DFT results

NbScBa2O6 (P4/mmm, no. 123) / PET-OMat-S (machine-learned potential) / volume 14.5 Å^3/atom
NiFe2B (I-4, no. 82) / SevenNet-l3i5 (machine-learned potential) / volume 9.5 Å^3/atom
Pb7SeTe6 (C2/m, no. 12) / DFT (PBEsol) / volume 32.7 Å^3/atom
infinite-layer CoCaO2 (P4/mmm, no. 123) / DFT (PBEsol) / volume 11.2 Å^3/atom